Simulation summary

CsSr₂AsI₂ (P6̄m2) by GGA-PBEsol => formation energy from the elements -1.47 eV atom⁻¹